Calculated properties

* ScAl (Pm-3m), Nb migration by the vacancy mechanism, on Al's site, paired with a vacancy of Al: r²SCAN QB(Nb, TS) from Bader charge analysis -1.10 e, magnetic moment of Nb at the transition state 0 μ_B, defect relaxation volume in the saddle-point configuration 14.0 Å³, shortest Nb-Sc interatomic distance at the saddle point 2.87 angstrom, shortest Nb-Al interatomic distance at the saddle point 3.00 angstrom
* Nb atom dissolved interstitially in amorphous TaC, initial guess: largest voids, structure relaxed, mean across sites: r²SCAN (remark: a learned potential made the glass) Bader charge of Nb at rest 1.29 e, Bader atomic volume of Nb in the relaxed resting position 13.7 Å³, magnetic moment on Nb at its relaxed site 0 μ_B, nearest-neighbor distance of Nb in the relaxed structure 2.17 angstrom
* hexagonal Pd2Si (P-62m), Nb incorporated on the Pd sublattice, lowest-energy inequivalent site: r²SCAN Bader charge on Nb 1.25 e, local magnetic moment on Nb 0 μ_B, defect relaxation volume 4.1 Å³, minimum Nb-Si distance 2.71 angstrom, minimum Nb-Pd distance 2.80 angstrom